Simulation summary

[rev-vdW-DF2] bare Ru(0001), ordered monolayer of the thiol C6H6S (R-SH → RS* + ½ H2, R = phenyl), 3.97 molecules per nm², 2 per cell (remark: this kind of calculation missed its lab check; such tilts were far too large): average tail tilt angle from the surface normal = 7 deg
[rev-vdW-DF2] H-terminated Si(111) (one H per surface Si atom), ordered monolayer of the alkyne C10H18 (Si-H* + R-C≡CH → Si-CH=CHR*, R = octyl), Γ = 5.21 molecules nm⁻², 2/cell (remark: this kind of calculation missed its lab check; such tilts were far too large): average tail tilt angle from the surface normal = 40.5 deg
[rev-vdW-DF2] bare TiN(100), ordered monolayer of the carboxylic acid C9H18O2 (R-COOH → RCOO* + ½ H2, R = octyl), 3.2 molecules per nm², 2 per cell (remark: this kind of calculation missed its lab check; such tilts were far too large): average tail tilt angle from the surface normal = 56.5 deg
[rev-vdW-DF2] bare monoclinic WO3(001), ordered monolayer of the amine C8H19N (R-NH2 → RNH2*, R = octyl), 3.69 molecules per nm², 2 per cell (remark: this kind of calculation missed its lab check; such tilts were far too large): average tail tilt angle from the surface normal = 49 deg
[rev-vdW-DF2] clean monoclinic HfO₂(1̄11), ordered monolayer of the phosphonic acid C4H11O3P (R-PO(OH)2 → RPO3H* + H*, R = butyl, H* on a surface anion), Γ = 4.58 molecules nm⁻², 2/cell (remark: this kind of calculation missed its lab check; such tilts were far too large; a proton has passed between the heads, so the equation gives their average form): average tail tilt angle from the surface normal = 17.5 deg
[rev-vdW-DF2] clean Cu(100), ordered monolayer of the carboxylic acid C13H26O2 (R-COOH → RCOO* + ½ H2, R = dodecyl), Γ = 4.51 molecules nm⁻², 2/cell (remark: this kind of calculation missed its lab check; such tilts were far too large): average tail tilt angle from the surface normal = 35 deg
[rev-vdW-DF2] clean Ag(111), ordered monolayer of the thiol C4H10S (R-SH → RS* + ½ H2, R = butyl), Γ = 3.97 molecules nm⁻², 2/cell (remark: this kind of calculation missed its lab check; without the metal adatoms that real thiolates bind; such tilts were far too large): average tail tilt angle from the surface normal = 44.5 deg
[rev-vdW-DF2] hydroxylated α-cristobalite SiO₂(101) with 4.9 OH/nm² as single silanols, ordered monolayer of the aminosilane C10H17NSi (O-H* + R-SiMe2(NMe2) → O-SiMe2R* + HNMe2, R = phenyl), Γ = 2.45 molecules nm⁻², 2/cell (remark: this kind of calculation missed its lab check; such tilts were far too large): average tail tilt angle from the surface normal = 47.5 deg
[rev-vdW-DF2] TiO₂(101) (anatase, clean surface), ordered monolayer of the sulfonic acid C8H18O3S (R-SO3H → RSO3* + H*, R = octyl, H* on a surface anion), Γ = 5.17 molecules nm⁻², 2/cell (remark: this kind of calculation missed its lab check; such tilts were far too large): average tail tilt angle from the surface normal = 22 deg
[rev-vdW-DF2] pristine Cu₂O(111), ordered monolayer of the phosphonic acid C11H25O3P (R-PO(OH)2 → RPO3H* + H*, R = undecyl, H* on a surface anion), Γ = 4.84 molecules nm⁻², 3/cell (remark: this kind of calculation missed its lab check; such tilts were far too large; a non-stoichiometric surface may be more stable; not every molecule is bonded to the surface; protons moved, so the layer isn't quite the equation's product; includes a rearrangement of the surface): average tail tilt angle from the surface normal = 29.3 deg
[rev-vdW-DF2] bare (0001)-oriented α-Al₂O₃ substrate, ordered monolayer of the amine C12H27N (R-NH2 → RNH2*, R = dodecyl), Γ = 3.41 molecules nm⁻², 2/cell (remark: this kind of calculation missed its lab check; such tilts were far too large): average tail tilt angle from the surface normal = 54 deg
[rev-vdW-DF2] bare W(110), ordered monolayer of the phosphonic acid C6H7O3P (R-PO(OH)2 → RPO3H* + ½ H2, R = phenyl), 4.72 molecules per nm², 2 per cell (remark: this kind of calculation missed its lab check; such tilts were far too large): average tail tilt angle from the surface normal = 4.5 deg
[rev-vdW-DF2] clean Mo(110), ordered monolayer of the phosphonic acid C12H24F3O3P (R-PO(OH)2 → RPO3H* + ½ H2, R = 12,12,12-trifluorododecyl), Γ = 4.09 molecules nm⁻², 2/cell (remark: this kind of calculation missed its lab check; such tilts were far too large): average tail tilt angle from the surface normal = 45 deg
[rev-vdW-DF2] clean Ta(110), ordered monolayer of the thiol C8H18S (R-SH → RS* + ½ H2, R = octyl), Γ = 3.72 molecules nm⁻², 2/cell (remark: this kind of calculation missed its lab check; such tilts were far too large): average tail tilt angle from the surface normal = 48 deg
[rev-vdW-DF2] pristine GaN(101̄0), ordered monolayer of the thiol C12H26S (R-SH → RS* + H*, R = dodecyl, H* on a surface anion), Γ = 4.06 molecules nm⁻², 2/cell (remark: this kind of calculation missed its lab check; such tilts were far too large): average tail tilt angle from the surface normal = 45.5 deg
[rev-vdW-DF2] 4H-SiC(0001), with one OH on each top Si atom, ordered monolayer of the silanetriol C12H28O3Si (O-H* + R-Si(OH)3 → O-Si(OH)2R* + H2O, R = dodecyl), Γ = 4.88 molecules nm⁻², 2/cell (remark: this kind of calculation missed its lab check; on the hexagonally stacked one of this polytype's two terraces; such tilts were far too large; the silanes aren't cross-linked): average tail tilt angle from the surface normal = 26.5 deg
[rev-vdW-DF2] bare wurtzite ZnO(10-10), ordered monolayer of the thiol C18H38S (R-SH → RS* + H*, R = octadecyl, H* on a surface anion), Γ = 4.47 molecules nm⁻², 3/cell (remark: this kind of calculation missed its lab check; such tilts were far too large): average tail tilt angle from the surface normal = 39.7 deg
[rev-vdW-DF2] (0001) surface of β-Si₃N₄ with OH and NH coverages of 6.0 and 6.0 nm⁻², ordered monolayer of the silanetriol C6H8O3Si (O-H* + R-Si(OH)3 → O-Si(OH)2R* + H2O, R = phenyl), Γ = 4 molecules nm⁻², 2/cell (remark: this kind of calculation missed its lab check; such tilts were far too large; the silanes aren't cross-linked): average tail tilt angle from the surface normal = 27 deg
[rev-vdW-DF2] bare Au(111), ordered monolayer of the phosphonic acid C12H27O3P (R-PO(OH)2 → RPO3H* + ½ H2, R = dodecyl), 3.92 molecules per nm², 2 per cell (remark: this kind of calculation missed its lab check; such tilts were far too large; without the herringbone reconstruction): average tail tilt angle from the surface normal = 46 deg
[rev-vdW-DF2] clean Rh(111), ordered monolayer of the thiol C8H18S (R-SH → RS* + ½ H2, R = octyl), Γ = 4.6 molecules nm⁻², 2/cell (remark: this kind of calculation missed its lab check; such tilts were far too large): average tail tilt angle from the surface normal = 37 deg
[rev-vdW-DF2] bare monoclinic ZrO2(-111), ordered monolayer of the phosphonic acid C4H11O3P (R-PO(OH)2 → RPO3H* + H*, R = butyl, H* on a surface anion), 4.51 molecules per nm², 2 per cell (remark: this kind of calculation missed its lab check; such tilts were far too large; a proton has passed between the heads, so the equation gives their average form): average tail tilt angle from the surface normal = 18 deg